Calculated properties

Within PET-OMat-S+D3(BJ) (machine-learned potential), monoclinic C4H3BrN2 (space group P21/c) (6 GPa) (remark: doubtful: the cell isn't fully relaxed) is found to have a lowest optical phonon at the zone centre (negative if imaginary) of 28.10 cm⁻¹.

rhombohedral ordered Ga0.25Al0.75As (space group R3m) (-3% (0001) biaxial strain) was studied in GGA-PBEsol, where its lowest optical phonon at the zone centre (negative if imaginary) equals 52.66 cm⁻¹, its mean electronic relative permittivity equals 10.24 and its long-wavelength refractive index (mean over directions) equals 3.201. When Ga0.25Al0.75As (alloy, F-43m) is measured, the refractive index is 3.027 (film, at 1550 nm, m-line grating coupling).

Within SevenNet-l3i5+D3(BJ) (machine-learned potential), tetragonal NaHSe (space group P4/nmm) is found to have a lowest optical phonon at the zone centre (negative if imaginary) of -120.0 cm⁻¹.

CaC2 (space group I4/mmm) (+4.5% biaxial strain in the (001) plane) was studied in GGA-PBEsol, where its lowest optical phonon at the zone centre (negative if imaginary) equals 160.3 cm⁻¹, its mean electronic relative permittivity equals 3.956, its long-wavelength refractive index (mean over directions) equals 1.989 and its birefringence (extraordinary less ordinary index) equals 0.281. As measured, unstrained CaC2 (I4/mmm) has a size of the birefringence of 0.05 (at 589 nm). As measured, unstrained CaC2 (tetragonal, I4/mmm) has a refractive index of 1.75 (at 589 nm, single value).